Computed values

Mg3HgTe4 in No. 215 / DFT-PBEsol / mass per unit volume: 4.844 g/cm^3 / average nearest-neighbor distance: 2.789 Å / length of lattice vector a: 6.453 Å / mean bond length at the Mg site for 4-fold coordination: 2.784 Å / mean bond length at the Hg site for 4-fold coordination: 2.826 Å
SrEuSiGe3 in No. 44 / DFT-PBEsol / mass per unit volume: 5.867 g/cm^3 / average nearest-neighbor distance: 2.662 Å / length of lattice vector a: 4.365 Å / cell length b: 4.468 Å / lattice constant c: 14.09 Å / mean bond length at the Ge site for 3-fold coordination: 2.466 Å
beta-Ga2O3 in No. 12 / DFT-PBE / mass per unit volume: 5.657 g/cm^3 / average nearest-neighbor distance: 1.890 Å / length of lattice vector a: 12.47 Å / cell length b: 3.088 Å / lattice constant c: 5.883 Å / β (conventional cell): 103.7 deg; vs experiment: density = 5.96 g/cm³ (β), a = 4.982, c = 13.433 Å (298 K, on the paper's own axes)
Ca4SiI2Br2 in No. 111 / DFT (LDA) / mass per unit volume: 3.082 g/cm^3 / average nearest-neighbor distance: 2.935 Å / length of lattice vector a: 6.902 Å / lattice constant c: 6.809 Å / mean bond length at the Br site for 4-fold coordination: 3.014 Å / mean bond length at the I site for 4-fold coordination: 3.072 Å
CuAg3I4 in P-43m / DFT-PBEsol / mass per unit volume: 5.890 g/cm^3 / average nearest-neighbor distance: 2.663 Å / length of lattice vector a: 6.318 Å / mean bond length at the Cu site for 4-fold coordination: 2.586 Å / mean bond length at the Ag site for 4-fold coordination: 2.789 Å
LaY3Zr4O14 in R-3m / DFT-r2SCAN / mass per unit volume: 5.578 g/cm^3 / average nearest-neighbor distance: 2.140 Å / length of lattice vector a: 7.484 Å / lattice constant c: 18.31 Å / mean bond length at the La site for 8-fold coordination: 2.521 Å / mean bond length at the Y site for 8-fold coordination: 2.462 Å
In2Al3As3P2 in No. 44 / DFT-PBEsol / mass per unit volume: 4.181 g/cm^3 / average nearest-neighbor distance: 2.440 Å / length of lattice vector a: 4.056 Å / cell length b: 20.39 Å / lattice constant c: 5.737 Å / mean bond length at the P site for 4-fold coordination: 2.435 Å
Sn3PbSSe2Te in No. 47 / DFT-PBEsol / mass per unit volume: 6.722 g/cm^3 / average nearest-neighbor distance: 2.949 Å / length of lattice vector a: 4.243 Å / cell length b: 6.048 Å / lattice constant c: 8.480 Å / mean bond length at the Pb site for 6-fold coordination: 3.029 Å
Al4SbAs2P in No. 111 / DFT-PBEsol / mass per unit volume: 3.597 g/cm^3 / average nearest-neighbor distance: 2.450 Å / length of lattice vector a: 5.745 Å / lattice constant c: 5.741 Å / mean bond length at the As site for 4-fold coordination: 2.476 Å / mean bond length at the Sb site for 4-fold coordination: 2.592 Å
SiAsPO7 in No. 4 / DFT-PBEsol / mass per unit volume: 4.031 g/cm^3 / average nearest-neighbor distance: 1.615 Å / length of lattice vector a: 4.430 Å / cell length b: 7.309 Å / lattice constant c: 6.459 Å / β (conventional cell): 104.3 deg
In4Te3S3 in No. 1 / DFT-PBEsol / mass per unit volume: 5.084 g/cm^3 / average nearest-neighbor distance: 2.543 Å / length of lattice vector a: 7.083 Å / cell length b: 7.214 Å / lattice constant c: 7.215 Å / mean bond length at the S site for 2-fold coordination: 2.458 Å
Cd4Se3S in No. 215 / DFT-PBEsol / mass per unit volume: 5.455 g/cm^3 / average nearest-neighbor distance: 2.577 Å / length of lattice vector a: 6.025 Å / mean bond length at the Se site for 4-fold coordination: 2.631 Å / mean bond length at the S site for 4-fold coordination: 2.545 Å
In2B3N5 in No. 44 / DFT-PBEsol / mass per unit volume: 6.193 g/cm^3 / average nearest-neighbor distance: 1.690 Å / length of lattice vector a: 2.857 Å / cell length b: 14.22 Å / lattice constant c: 4.385 Å / mean bond length at the In site for 4-fold coordination: 2.103 Å
Fe4Co6AlGa in No. 139 / DFT-PBE / mass per unit volume: 8.015 g/cm^3 / average nearest-neighbor distance: 2.455 Å / length of lattice vector a: 4.043 Å / lattice constant c: 17.07 Å / mean bond length at the Al site for 8-fold coordination: 2.510 Å / mean bond length at the Ga site for 8-fold coordination: 2.510 Å
YMn6SnGe5 in No. 187 / DFT-PBE / mass per unit volume: 7.630 g/cm^3 / average nearest-neighbor distance: 2.579 Å / length of lattice vector a: 5.206 Å / lattice constant c: 8.349 Å / mean bond length at the Sn site for 6-fold coordination: 2.633 Å / mean bond length at the Ge site for 6-fold coordination: 2.618 Å
HgZnS2O8 in No. 6 / DFT-PBEsol / mass per unit volume: 5.280 g/cm^3 / average nearest-neighbor distance: 1.596 Å / length of lattice vector a: 4.791 Å / cell length b: 6.278 Å / lattice constant c: 4.812 Å / β (conventional cell): 95.52 deg
In3GaAl4N8 in P1 / DFT-PBE / mass per unit volume: 5.200 g/cm^3 / average nearest-neighbor distance: 1.960 Å / length of lattice vector a: 6.255 Å / cell length b: 6.323 Å / lattice constant c: 6.597 Å / mean bond length at the Ga site for 4-fold coordination: 2.001 Å
Ge2TeS in No. 123 / DFT-PBE / mass per unit volume: 5.277 g/cm^3 / average nearest-neighbor distance: 2.883 Å / mean bond length at the S site for 6-fold coordination: 2.884 Å / mean bond length at the Te site for 6-fold coordination: 2.884 Å
AlIn2GaPAs3 in No. 6 / DFT-PBEsol / mass per unit volume: 4.895 g/cm^3 / average nearest-neighbor distance: 2.454 Å / length of lattice vector a: 5.819 Å / cell length b: 4.121 Å / lattice constant c: 16.47 Å / β (conventional cell): 90.12 deg
Al5P4Sb in No. 44 / DFT-PBE / mass per unit volume: 2.815 g/cm^3 / average nearest-neighbor distance: 2.412 Å / length of lattice vector a: 3.990 Å / cell length b: 19.99 Å / lattice constant c: 5.631 Å / mean bond length at the Al site for 4-fold coordination: 2.447 Å
Al8P3As2Sb3 in No. 6 / DFT-r2SCAN / mass per unit volume: 3.529 g/cm^3 / average nearest-neighbor distance: 2.441 Å / length of lattice vector a: 7.076 Å / cell length b: 8.188 Å / lattice constant c: 7.091 Å / β (conventional cell): 109.3 deg
Si5C3Sn2 in No. 8 / DFT-r2SCAN / mass per unit volume: 4.336 g/cm^3 / average nearest-neighbor distance: 2.020 Å / length of lattice vector a: 13.10 Å / cell length b: 3.165 Å / lattice constant c: 9.420 Å / β (conventional cell): 125.8 deg
In5GaAl2P6As2 in No. 8 / DFT-PBE / mass per unit volume: 4.301 g/cm^3 / average nearest-neighbor distance: 2.489 Å / length of lattice vector a: 27.17 Å / cell length b: 4.125 Å / lattice constant c: 7.149 Å / β (conventional cell): 95.07 deg
WTiSe4 in No. 51 / r2SCAN+D3(BJ) / mass per unit volume: 7.141 g/cm^3 / average nearest-neighbor distance: 2.532 Å / length of lattice vector a: 12.85 Å / cell length b: 3.355 Å / lattice constant c: 5.906 Å / mean bond length at the Ti site for 6-fold coordination: 2.561 Å
Ta3HfTi4Si8 in No. 25 / DFT-PBE / mass per unit volume: 7.528 g/cm^3 / average nearest-neighbor distance: 2.609 Å / length of lattice vector a: 3.560 Å / cell length b: 7.569 Å / lattice constant c: 9.311 Å / mean bond length at the Ti site for 12-fold coordination: 2.808 Å
Ti2TaNbSi2Ge2 in No. 25 / DFT-PBE / mass per unit volume: 7.431 g/cm^3 / average nearest-neighbor distance: 2.582 Å / length of lattice vector a: 3.620 Å / cell length b: 4.651 Å / lattice constant c: 7.578 Å / mean bond length at the Nb site for 12-fold coordination: 2.858 Å
Sc3AlInN5 in Cm / DFT-PBEsol / mass per unit volume: 5.281 g/cm^3 / average nearest-neighbor distance: 2.156 Å / length of lattice vector a: 10.31 Å / cell length b: 3.147 Å / lattice constant c: 7.700 Å / β (conventional cell): 119.2 deg
Hf4Zr2CN5 in No. 8 / DFT-r2SCAN / mass per unit volume: 11.42 g/cm^3 / average nearest-neighbor distance: 2.248 Å / length of lattice vector a: 10.72 Å / cell length b: 3.224 Å / lattice constant c: 9.110 Å / β (conventional cell): 115.3 deg
In3GaS4 in No. 6 / DFT-PBEsol / mass per unit volume: 5.063 g/cm^3 / average nearest-neighbor distance: 2.455 Å / length of lattice vector a: 4.419 Å / cell length b: 3.861 Å / lattice constant c: 10.43 Å / β (conventional cell): 90.33 deg
Li2Al2SiGe3O12 in No. 1 / DFT-PBE / mass per unit volume: 3.892 g/cm^3 / average nearest-neighbor distance: 1.765 Å / length of lattice vector a: 5.436 Å / cell length b: 6.524 Å / lattice constant c: 6.582 Å / mean bond length at the Ge site for 4-fold coordination: 1.769 Å
Ti3InO6 in R3 / DFT-PBE / mass per unit volume: 5.184 g/cm^3 / average nearest-neighbor distance: 2.020 Å / length of lattice vector a: 5.252 Å / lattice constant c: 14.26 Å / mean bond length at the Ti site for 6-fold coordination: 2.071 Å / mean bond length at the In site for 6-fold coordination: 2.239 Å
Zn6Al3GaO12 in Pm / DFT-PBE / mass per unit volume: 5.008 g/cm^3 / average nearest-neighbor distance: 1.952 Å / length of lattice vector a: 5.487 Å / cell length b: 3.168 Å / lattice constant c: 14.14 Å / β (conventional cell): 97.44 deg